Benchmark for ScPt2 (Fd-3m)

Band gap: calculated: DFT (r2SCAN) 0.00 eV; DFT (PBEsol) 0.00 eV; DFT (LDA) 0.00 eV | experiment: 0 eV (Laves, a metal, no gap)